m-phase HfO₂(001) on an amorphous SiO₂ layer, Hf atom (bonded to 5 O at 1.97 to 2.20 Å; 2.0 Å from the defect's centre; 1.8 Å into the monoclinic HfO2 from the interface) at an O vacancy (charge -2; 3.5 Å into the monoclinic HfO2 from the interface) in a stack by HSE06 ΔSCF (remark: atoms' shifts narrowly missed their lab check; one small model of the interface; the frozen core made Hf's shifts 21% too large in test molecules) => Hf 4f core-level shift (CLS) referenced to the same atom in the defect-free cell -2.33 eV
α-cristobalite SiO₂(101) surface with 4.9 single silanol groups per nm², N atom (in C8H19HfN2; bonded to 2 C and Hf; accepting an H bond from O) of the adsorbed product of the step O-Hf(NEt2)3* → O-Hf(NEt2)(NEtCHMe)* + HNEt2 (earlier: Hf(NEt2)4 binds at O-H and loses NEt2 as HNEt2), areal coverage of 0.61 per square nanometer by PBEsol ΔSCF on r2SCAN+rVV10 geometries (remark: not checked against measurements; the product may have lower forms) => N 1s binding-energy shift relative to gas-phase Hf(NEt2)4 (N bonded to 2 C and Hf) 0.40 eV
HI* → H* + I* on PF₃-precovered Mo(110) (3.6 PF₃/nm²), slab area 1.12 × 10⁻¹⁴ cm² per cell by harmonic transition-state theory on r2SCAN+rVV10//rev-vdW-DF2 (remark: the same calculation in rev-vdW-DF2 missed its lab check on clean surfaces' barriers; any barrier to entering the layer is left out; the saddle is mainly another motion than the bond's breaking) => base-10 logarithm of the reaction probability per incident gas molecule at 300 °C, if not blocked by the layer 0.0
α-aluminum(III) oxide (R3̄c, no. 167), La–O defect pair (La_Al–Oᵢ), charge +1, spin 1/2, about C1 symmetry, nucleus: O with 4 Al at 1.86 to 2.02 Å, 2.34 Å from the atom with the most spin by HSE06 => smallest-magnitude principal value of the ¹⁷O hyperfine tensor -4.99 MHz, intermediate-magnitude principal value of the ¹⁷O hyperfine tensor -5.10 MHz, ¹⁷O A-tensor eigenvalue of largest magnitude -52.6 MHz, core correction A_1c to the ¹⁷O Fermi-contact hyperfine coupling 13.0 MHz
4H-carborundum (P6₃mc, no. 186), Sc–C defect pair (Sc_Si–Cᵢ), at the k site of Si, total magnetic moment 0 μ_B for q = +1 and 1 μ_B for q = 0 by HISS + one-dimensional multiphonon theory with HSE06 coupling (remark: a lower electronic state was found; such values missed their lab check badly, and real capture can be far faster) => σ_p (direct multiphonon, 300 K, q = 0) 2.3e-18 cm²
MoO₂(CH₃)Cl + Al(CH₃)₃ → MoO₂(CH₃)₂ + Al(CH₃)₂Cl (gas-phase ligand exchange) by transition-state theory with Eckart tunneling on PBE0-D3(BJ)//ωB97X-D3(BJ) (remark: not checked against measurements; part of the path wasn't followed, so the barrier may be higher; overstated, as the saddle lies below the reactants) => log10 of the high-pressure-limit rate constant (cm³ molecule⁻¹ s⁻¹) at 100 °C -10.0, log10 of the high-pressure-limit rate constant (cm³ molecule⁻¹ s⁻¹) at 200 °C -11.0, log10 of the high-pressure-limit rate constant (cm³ molecule⁻¹ s⁻¹) at 300 °C -11.7, log10 of the high-pressure-limit rate constant (cm³ molecule⁻¹ s⁻¹) at 400 °C -12.2
free-standing wurtzite (P6_3mc) GaN(101̄0) slab with 6 cation layers, unterminated 2×1 slab cell, 33 Å², 1 Y replacing Ga, dopants in the middle of the slab by one-shot HSE06 on r2SCAN+rVV10 orbitals and geometries (remark: not checked against measurements; the k-mesh can miss a band edge) => ionization energy of the surface with the higher vacuum level 6.54 eV, ionization energy of the surface with the lower vacuum level 6.34 eV, electron affinity (E_vac − E_C), higher-E_vac face 3.71 eV, electron affinity E_ea of the termination with the lower vacuum energy 3.50 eV, calculated E_g (counting any surface states) 2.84 eV
aluminium nitride (AlN), B–B defect pair (B_Al–B_Al), charge -1, spin 1/2, about C1 symmetry, nucleus: B with 3 N at 1.58 to 1.59 Å, part of the defect and with the most spin by r2SCAN on HSE06 geometries (remark: this charge is never the stable one; in a test radical the isotropic part was over 25% off the all-electron value) => ¹¹B Fermi contact term A_iso 128 MHz, ¹¹B anisotropic hyperfine constant b (A∥ = a + 2b) 33.8 MHz